DFT results

| crystal | symmetry | system | theory | result |
|---|---|---|---|---|
| ZnGeN2 | P3m1, No. 156 | +2.25% biaxial strain in the (0001) plane, other dimensions held | PBEsol | energy relative to the unstrained cell 13.24 meV/atom; mean in-plane stress, positive in tension 7.988 GPa |
| CuPt-ordered In2PAs | - | -0.5% uniaxial strain along [0001] | r²SCAN | energy relative to the unstrained cell 0.231 meV/atom; uniaxial stress, positive in tension -0.524 GPa |
| TaVWN3 | Amm2, No. 38 | +2.4% uniaxial strain along [001] | PET-OMat-S (machine-learned potential) | energy relative to the unstrained cell 9.460 meV/atom; uniaxial stress, positive in tension 12.29 GPa |
| Ge5Si3 | P3m1 | -1.2% biaxial strain in the (0001) plane | GFN1-xTB (tight binding) | energy relative to the unstrained cell 3.493 meV/atom; mean in-plane stress, positive in tension -2.029 GPa |
| FeCo7 | Cmm2, No. 35 | -1% uniaxial strain along [010] | MACE-MPA-0 (machine-learned potential) | energy relative to the unstrained cell 1.075 meV/atom; uniaxial stress, positive in tension -3.148 GPa |
| NiAuAg6In4 | Cm, No. 8 | +1% biaxial strain in the (010) plane | PET-OMAD-S (machine-learned potential) | energy relative to the unstrained cell 1.296 meV/atom; mean in-plane stress, positive in tension 1.151 GPa |
| half-Heusler DyPtBi | - | +2.4% biaxial strain in the (001) plane | MACE-MPA-0 (machine-learned potential) | energy relative to the unstrained cell 13.90 meV/atom; mean in-plane stress, positive in tension 3.514 GPa |
| In2AlGaO6 | Cm | +1.5% biaxial strain in the (001) plane, other dimensions held | MACE-MPA-0 (machine-learned potential) | energy relative to the unstrained cell 5.273 meV/atom; mean in-plane stress, positive in tension 4.331 GPa |
| ScInN2 | P4/mmm, No. 123 | +3% uniaxial strain along [001] | r²SCAN | energy relative to the unstrained cell 7.325 meV/atom; uniaxial stress, positive in tension 6.222 GPa |
| Sn5Ge3O8 | Imm2, No. 44 | +0.75% biaxial strain in the (001) plane | rVV10 | energy relative to the unstrained cell 1.018 meV/atom; mean in-plane stress, positive in tension 1.215 GPa |
| hexagonal LaCl3 | P63/m, No. 176 | +1.2% biaxial strain in the (0001) plane | PBE | energy relative to the unstrained cell 0.608 meV/atom; mean in-plane stress, positive in tension 0.405 GPa |
| B1 AlN | - | +2% uniaxial strain along [111], other dimensions held | PBE+D3 | energy relative to the unstrained cell 6.739 meV/atom; uniaxial stress, positive in tension 13.30 GPa |
| HfZr3O8 | C222, No. 21 | +2.25% biaxial strain in the (001) plane, other dimensions held | PBE | energy relative to the unstrained cell 15.95 meV/atom; mean in-plane stress, positive in tension 7.518 GPa |
| C15 LaNi2 | - | -4.5% biaxial strain in the (001) plane | PET-OMAD-S (machine-learned potential) | energy relative to the unstrained cell 24.96 meV/atom; mean in-plane stress, positive in tension -6.378 GPa |
| MgCdSSe | P3m1, No. 156 | +3.6% uniaxial strain along [11-20], other dimensions held | PET-OMAD-S (machine-learned potential) | energy relative to the unstrained cell 7.326 meV/atom; uniaxial stress, positive in tension 2.529 GPa |
| NbNiAl2 | I-4m2, No. 119 | +3% biaxial strain in the (001) plane, other dimensions held | MACE-MPA-0 (machine-learned potential) | energy relative to the unstrained cell 27.97 meV/atom; mean in-plane stress, positive in tension 9.282 GPa |